* ScNbGaC in P-6m2, No. 187: r²SCAN width of hyperbolic range 0.02 eV, mean interband ε2 from 800 to 2500 nm 22
* Au2InSnBi in C2/m, No. 12: r2SCAN+rVV10 width of hyperbolic range 0.00 eV, mean interband ε2 from 800 to 2500 nm 55
* Ba2In6Ga3 in P-62m, No. 189: r²SCAN width of hyperbolic range 0.00 eV, mean interband ε2 from 800 to 2500 nm 43
* ScMgZn6 in Amm2, No. 38: r²SCAN width of hyperbolic range 0.00 eV, mean interband ε2 from 800 to 2500 nm 56